We ran SOGGA on a (1 1 0) slab of NiTaO4 (I41md) (11.6-Å-thick slab) (remark: doubtful: it includes the strain energy of another functional's geometry) and found that its surface energy is 1.00 J/m2. We ran DFT (r2SCAN) on a (1 0 0) slab of TiPd7 (I4/mmm) (5.8-Å-thick slab) and found that its surface energy is 1.89 J/m2.